formula, space group, system, method, remark, result
aluminum nitride, "P63mc, #186", "cleavage through a sheet of interstitial H in the (10-10) plane, B4 structure, planar density of hydrogen atoms 1.62/nm², equivalent to 1 in 4 primitive cells of the plane, zero net cell charge, atomic layers 1.79 Å apart at the cleavage plane, each half ending in Al and N", PBEsol on rescaled r²SCAN geometries, not checked against measurements; may depend on the slab's thickness, segregation energy per H atom from the bulk to the relaxed fracture surface (negative for an embrittler) -2.95 eV; relative change in relaxed work of separation with respect to the pure crystal -16.2 %; relaxed work of separation W_sep (both surfaces combined) 3.93 J/m2
aluminum, "Fm-3m, #225", "cleavage through a sheet of interstitial H in the (111) plane, H areal density 29.04 nm⁻², i.e. 2 per 2D primitive cell, uncharged cell, interlayer spacing 2.30 Å at the cut", r²SCAN+rVV10 on r²SCAN geometries, the guests by themselves already part the crystal, segregation energy per H atom from the bulk to the relaxed fracture surface (negative for an embrittler) -0.51 eV; relative change in relaxed work of separation with respect to the pure crystal -106.7 %
Cu, Fm-3m, "cleavage through a sheet of interstitial H in the (111) plane, 36.17 H per nm² or 2 per primitive cell of the plane, neutral cell, cut between atomic planes 2.06 Å apart", PBEsol on rescaled r²SCAN geometries, the guests by themselves already part the crystal, segregation energy per H atom from the bulk to the relaxed fracture surface (negative for an embrittler) -0.55 eV; relative change in relaxed work of separation with respect to the pure crystal -97.9 %
Co, P63/mmc, "cleavage through a sheet of interstitial H in the (0001) plane, 4.78 H per nm² or 1 per 4 primitive cells of the plane, neutral cell, cut between atomic planes 1.98 Å apart", r²SCAN on rescaled PBEsol geometries, -, segregation energy per H atom from the bulk to the relaxed fracture surface (negative for an embrittler) -0.68 eV; relative change in relaxed work of separation with respect to the pure crystal -11.8 %